amorphous InGaZnO4 (cooled at 3 K/ps), O atom (of a hydroxyl; neighbours Ga at 1.84 Å (which has 4 O), Ga at 1.99 Å (3 O); H at 1.017 Å; 1.02 Å from the defect) at interstitial H (charge -1; as a hydroxyl; nearest metals Ga at 2.4 Å, Ga at 2.4 Å, Zn at 2.5 Å, In at 3.1 Å and In at 3.2 Å) / r2SCAN (remark: such values missed their lab check; a learned potential made the glass; metals trap two of the electrons, and in HSE06 such forms are almost never as stable as charge +1; includes a lasting rearrangement of the glass) / ¹⁷O quadrupolar coupling constant C_Q: 4.61 MHz / quadrupolar asymmetry: 0.74